Calculated properties

compound	symmetry	system	functional	remark	⁹¹Zr nuclear quadrupole coupling constant (NQCC) [MHz]	asymmetry parameter η
monoclinic ZrO2	P21/c	Cl on O's site next to Si on Zr's site, charge 0, spin 1/2, on the O site with 3 Zr at a mean 2.09 Å, about C1 symmetry, nucleus: Zr with 6 O at 2.11 to 2.30 Å and 1 Cl at 2.54 Å, with the most spin	HSE06	not checked against measurements; this charge is never the stable one	-24.4	0.29